TaSiC2 (space group P3m1) (P3m1 order with 38% unlike pairs) was studied in PET-OMAD-S (machine-learned potential), where its volume equals 12.2 Å³ per atom.